Calculated properties

r²SCAN+rVV10 run on C9H15NO2 [P1, no. 1] finished: formation enthalpy = -0.28 eV per atom
r²SCAN run on Ni2PdSi4 [R-3m, no. 166] finished: formation enthalpy = -0.42 eV per atom